Calculated properties

At the PBEsol level, anti-CdI2-type disilver monofluoride shows a mean density of states in a window of roughly ±0.2 eV centred on E_F of 0.124 states/eV per atom, a Voigt–Reuss–Hill shear modulus of 23.38 GPa, a VRH Young's modulus of 65.34 GPa, a C11 of 129.3 GPa, a C12 of 73.29 GPa and a C13 of 90.85 GPa. At the PBE level, TiTaCu₂ (space group P6̄m2, no. 187) shows a mean density of states in a window of roughly ±0.2 eV centred on E_F of 1.036 states/eV per atom.